First-principles data

Within rVV10, MgZn2O3 (space group Cm) (Cm configuration, 44% heteroatomic pairs) (remark: doubtful: it includes the strain energy of another functional's geometry) is found to have a formation energy of -2.0 eV per atom. Cd3S2Se (space group Cm) was studied in r2SCAN meta-GGA, where its formation energy equals -0.8 eV per atom. Within DFT (PBE), Pd4GeSi (space group P-6m2) is found to have a formation energy of -0.4 eV per atom. Within PET-OMat-S (machine-learned potential), NaLiGe2 (space group C2/c) is found to have a formation energy of 0.0 eV per atom. La2NiSiO6 (space group P-1) was studied in r2SCAN meta-GGA (remark: doubtful: it includes the strain energy of another functional's geometry), where its formation energy equals -3.0 eV per atom. LaY2LuO6 (space group Cm) was studied in MACE-MPA-0+D3(BJ) (machine-learned potential), where its formation energy equals -3.7 eV per atom. CaVGeO5 (space group C2/c) was studied in PBE+U, where its formation energy equals -2.7 eV per atom. Within DFT (PBEsol), NbMoAl10 (space group R-3) is found to have a formation energy of -0.2 eV per atom.